First-principles data

Na2NiRuAs2 (P2_1/m) by r2SCAN meta-GGA (remark: the magnetic order is undecided) => net moment 0.00 μB/atom
Pb4Er4HgSe11 (C2/m) by r2SCAN meta-GGA (remark: 4f moments left out) => net moment 0.00 μB/atom
RhPS (P213) by HSE06 hybrid DFT => net moment 0.00 μB/atom
CsRb2PtGe4 (Pmmn) by r²SCAN+rVV10 => net moment 0.00 μB/atom
Sr2Mg15Hg2 (R-3m) by r2SCAN meta-GGA => net moment 0.00 μB/atom
LiPtAs (F-43m) by r2SCAN meta-GGA => net moment 0.00 μB/atom
TiSb2 (I4/mcm) by r2SCAN meta-GGA => net moment 0.00 μB/atom
ZrCuSn (P63mc) by r2SCAN meta-GGA => net moment 0.00 μB/atom
SrHg5 (P6/mmm) by r2SCAN meta-GGA => net moment 0.00 μB/atom
BaBe2P2 (I4/mmm) by r²SCAN+rVV10 => net moment 0.00 μB/atom
GeSb3Te5I (R3m) by r²SCAN+D4 => net moment 0.00 μB/atom
Cs2LiAsO4 (Cmc21) by r2SCAN meta-GGA => net moment 0.00 μB/atom